Calculated properties

DFT-r2SCAN run on interstitial rhodium impurity in amorphous hydrogenated carbon (a-C:H, 36% H), q = 0, ensemble mean over amorphous models, lowest-energy site in each (remark: the glass is a bond-switching model) finished: Bader partial charge of rhodium = 0.32 e, total spin magnetic moment = 1 Bohr magnetons